the gas-phase dissociation GaMe2(NCO) → GaMe2 + NCO was studied in CCSD(T)//ωB97X-D3(BJ) (remark: not checked against measurements), where its BDE(0 K) equals 4.78 eV. Within r2SCAN meta-GGA, fcc Rh Σ11 (113)[1-10] symmetric tilt grain boundary containing Ni solute (solute concentration at the boundary of 1 atom/0.84 nm²) (remark: only its sign was checked against measurements) is found to have a Rice-Wang ΔW_sep per solute, most favorable free-surface site on either side of the fracture (< 0 embrittling) of -0.19 eV and a Δ(2γ_int), solute at its most stable site on either fracture surface of -0.04 J/m².